Calculated properties

Formula & Space group & Case & Theory & Remark & Total magnetic moment per atom [μ_B/atom] \\
\hline
V3S2Se3Te & Cm, no. 8 & - & r²SCAN+D3(BJ) & - & 0.33 \\
Mn-Ru-Ni-Al compound MnRuNiAl & F-43m, no. 216 & uniaxial strain ∥ [001]: +2.25% & r²SCAN+rVV10 & - & 1.02 \\
NaMnSb (sodium manganese antimonide) & P4/nmm, no. 129 & - & r²SCAN & - & 0.00 \\
NiCN2 & Cmcm, no. 63 & - & LDA & - & 0.00 \\
Sr2Cr3As2O2 & I-4m2, no. 119 & biaxially strained by -1% in the (001) plane & r²SCAN & - & 0.37 \\
Fe-Pt-Ni compound Fe2Pt3Ni & C2/m, no. 12 & - & rev-vdW-DF2 & - & 1.31 \\
Pb2Fe2OS2F2 & I4/mmm, no. 139 & external pressure of 4 GPa & GGA-PBEsol & doubtful: two programs disagree under PBEsol & 0.72 \\
Ti-Mn-Al-Ga compound TiMnAlGa & I4/mmm, no. 139 & - & HSE & - & 1.03 \\